First-principles data

Hf0.5Zr0.5O2:Zn (Pca2₁, 9.38% cation-site substitution, 4.69% of O sites vacant for charge balance), stress-free, one quasi-random Zr15Hf14Zn3O61 cell by r2SCAN (remark: not checked against measurements) -> mean electronic dielectric constant 4.76
model native oxide of Mo: a-MoO3, 4.1 OH nm⁻², reaction O-H* + HfCp2Cl2 → O-Hf(C5H5)2Cl* + HCl (HfCp2Cl2 = dichlorobis(cyclopentadienyl)hafnium), 1.46 nm² cell, gas at 10 Pa by transition-state theory on rev-vdW-DF2//r²SCAN+rVV10 (remark: this method missed its lab check on sticking probabilities; from a constrained structure, not a true saddle; one patch of a glass that a learned potential made; with estimated vibrations) -> log10 of the reactive sticking probability at 250 °C 0.0